DFT results

## AlN (aluminum nitride), Na_Al, charge +1, spin 3/2, about C3v symmetry, nucleus: Al with 4 N at 1.87 to 1.91 Å, 1.91 Å from the atom with the most spin, mean of 3 alike
HSE06 hybrid DFT results
remark: the isotropic part lacks core polarization
smallest-magnitude principal value of the ²⁷Al hyperfine tensor: -7.06 MHz
aluminum-27 A-tensor principal value ranked second by magnitude: -8.24 MHz
largest-magnitude principal component of A(²⁷Al): -8.29 MHz